DFT results

Cs2PdSeTe (Cm), Bi-for-Te substitution, 1 in 7 | GGA-PBEsol | substitutional energy 1.6 eV
In4GaAl3N8 (Pm), Sc-for-In substitution (site 2 of 4), 1 in 8 | GGA-PBEsol | substitutional energy -3.4 eV
HfZr2Ti3N6 (P2/m), C-for-N substitution (next to 4 Ti and 2 Zr), 1 in 12 | MACE-MPA-0 (machine-learned potential) | substitutional energy 1.3 eV
Ruddlesden-Popper Ba2SnO4, Pd-for-Sn substitution, 1 in 5 | GGA-PBEsol (remark: doubtful: two programs disagree under PBEsol) | substitutional energy 3.9 eV
AgAl4 (C2/m), Ge-for-Al substitution, 1 in 24 | SevenNet-l3i5 (machine-learned potential) | substitutional energy 0.2 eV
MgYCu (C2/m), Sn-for-Mg substitution, 1 in 12 | PET-OMAD-S (machine-learned potential) | substitutional energy -1.2 eV
Sr2HFCl2 (P-4m2), I-for-Cl substitution, 1 in 16 | HSE06 | substitutional energy 1.5 eV
Te (Pm-3m), substitutional I atom, 1 in 64 | r²SCAN | substitutional energy 0.0 eV
MgPbF6 (R-3), In-for-Pb substitution, 1 in 4 | r2SCAN+rVV10 | substitutional energy 0.7 eV
Mo4S7Te (P3m1), Re-for-Mo substitution (site 4 of 4), 1 in 12 | rVV10 | substitutional energy 1.2 eV
Pt2Te3 (R-3m), Cd-for-Pt substitution (next to 3 Pt and 3 Te), 1 in 16 | r²SCAN (remark: doubtful: it includes the strain energy of another functional's geometry) | substitutional energy 1.1 eV
TiSn3S4Se4 (Pm), Sb substituting for Sn (site 3 of 3), 1 in 6 | r2SCAN+D3(BJ)+SOC (remark: doubtful: it includes the strain energy of another functional's geometry) | substitutional energy 0.9 eV
Ta2NbVN4 (Pmm2), O-for-N substitution (next to 1 Nb, 3 Ta and 2 V), 1 in 16 | r²SCAN | substitutional energy -1.1 eV
orthorhombic SrCuO2, Ag-for-Sr substitution, 1 in 8 | BEEF-vdW (remark: doubtful: it includes the strain energy of another functional's geometry) | substitutional energy 5.6 eV
ScZrRh2 (Fm-3m), Hf substituting for Zr, 1 in 8 | PET-OMAD-S (machine-learned potential) | substitutional energy -0.2 eV
TiCoAs (Pnma), Zr-for-Ti substitution, 1 in 8 | SevenNet-0 (machine-learned potential) | substitutional energy -0.1 eV
YCrO4F (C2/m), S substituting for O (site 1 of 3), 1 in 16 | r²SCAN | substitutional energy 2.9 eV
Sc5Ga3 (C2/m), Y-for-Sc substitution (site 3 of 4), 1 in 20 | GGA-PBEsol | substitutional energy 0.0 eV
V6PdSb (Pm-3), Pt-for-Pd substitution, 1 in 4 | GGA-PBEsol | substitutional energy -1.3 eV
AgCd2GaSe4 (Pm), Si substituting for Ga, 1 in 4 | PET-OMat-S (machine-learned potential) | substitutional energy 1.2 eV
B2 NiAl, Ir-for-Ni substitution, 1 in 16 | vdW-DF-cx (remark: doubtful: it includes the strain energy of another functional's geometry) | substitutional energy -0.4 eV
fcc Au, substitutional Mo atom, 1 in 27 | r²SCAN | substitutional energy 1.3 eV
Cs2In2As2O (C2/m), Te substituting for As, 1 in 8 | r2SCAN+SOC (remark: doubtful: it includes the strain energy of another functional's geometry) | substitutional energy 0.1 eV
Ti2C (I41/amd), Sb-for-Ti substitution, 1 in 16 | TM (remark: doubtful: it includes the strain energy of another functional's geometry) | substitutional energy 2.8 eV
MgPd7As2Te2 (I4/mmm), S-for-Te substitution, 1 in 4 | PET-MAD-S 1.6 (machine-learned potential) | substitutional energy 0.6 eV
NbNi2Al5 (C2/m), Fe-for-Ni substitution, 1 in 8 | PET-OMat-S (machine-learned potential) | substitutional energy 0.6 eV
cation-ordered rocksalt Li3NbO4, Sc-for-Nb substitution, 1 in 4 | HSE06 | substitutional energy 4.4 eV
full-Heusler HfNi2Sn (Fm-3m), Sc substituting for Hf, 1 in 8 | PET-MAD-S 1.6 (machine-learned potential) | substitutional energy -0.4 eV
Si6C5Ge (C222), B substituting for C (site 3 of 3), 1 in 20 | r2SCAN+D3(BJ)-ATM (remark: doubtful: it includes the strain energy of another functional's geometry) | substitutional energy 0.9 eV
MoAl5 (C2/c), Y-for-Mo substitution, 1 in 6 | r2SCAN+D3(BJ) | substitutional energy 1.7 eV
Hf5Si3 (P63/mcm), Ru-for-Si substitution, 1 in 12 | PET-OMat-S (machine-learned potential) | substitutional energy 1.1 eV
V5CAs3 (P63/mcm), Mo substituting for V (8-fold site), 1 in 20 | PET-OMat-S (machine-learned potential) | substitutional energy 0.9 eV